First-principles data

trigonal ordered Cd0.5Zn0.5Te in P3m1, pressurized to 6 GPa by HSE06@PBE -> theoretical band gap 1.9 eV